Compound  Symmetry  Theory  Remark  Mixing enthalpy with respect to Pm3̄n V₃Ge and Pm3̄n V₃As [meV atom⁻¹]
V12GeAs3  Fm-3  DFT-LDA  doubtful: it includes the strain energy of another functional's geometry  -1.836